Computed values

At the DFT-PBEsol level, In3Ga2P4As [Imm2] (ε_biax = -1.5% in the (001) plane) shows a computed minimum direct band gap of 0.553 eV.
At the r²SCAN+SOC level, KAuSe [Cmcm] shows a computed minimum direct band gap of 2.378 eV.
According to DD-RSH-CAM, Cs2SrI3Cl [Immm] (same cell size and shape as Cs2CaI3Cl) has a computed minimum direct band gap of 6.672 eV.
According to hybrid DFT (HSE06), AgHg2BSe4 [I-4] has a computed minimum direct band gap of 0.657 eV.
According to TASK, In5AlP4As2 [P3m1] has a computed minimum direct band gap of 0.782 eV.
At the DFT (LDA) level, I8BrCl3 [P1] (ε_biax = -2.25% in the (100) plane) shows a computed minimum direct band gap of 1.366 eV.
According to hybrid DFT (HSE06), SiTe2 [I-42d] (+0.8% uniaxial strain along [001]) has a computed minimum direct band gap of 2.232 eV.
At the r²SCAN+rVV10+SOC level, MgIn2GeN4 [I-42m] shows a computed minimum direct band gap of 1.235 eV.
At the QSGW level, scandium oxysulphide (Sc2O2S) [P-3m1] (uniaxially strained by -4.5% along [0001]) shows a computed minimum direct band gap of 4.905 eV.
At the SCAN level, Na2InGaSe4 [I-4] shows a computed minimum direct band gap of 2.091 eV.
According to DFT (LDA), Zn5S3Se2 [I-4m2] has a computed minimum direct band gap of 1.823 eV.
According to DFT-PBEsol, YSc2In2N5 [R-3m] (-2.25% biaxial strain in the (0001) plane, other dimensions held) has a computed minimum direct band gap of 1.622 eV.
According to PBEsol+SOC, Rb2TiBr4I2 [C2/m] has a computed minimum direct band gap of 0.952 eV.
According to PBE0, KNa2LaI6 [R3] has a computed minimum direct band gap of 5.340 eV.
At the HISS level, Na2NiZnO4 [P2/m] (+2.4% uniaxial strain along [100], other dimensions held) (remark: doubtful) shows a computed minimum direct band gap of 1.968 eV.
According to GW (G0W0@r²SCAN), MgY2SnN4 [I-42m] has a computed minimum direct band gap of 2.852 eV.